First-principles data

formula & space group & functional & cohesive energy with spin-orbit coupling [eV/atom] \\
\hline
Hf$_{2}$ON$_{2}$ & P1, no. 1 & DFT (r2SCAN) & 7.35 \\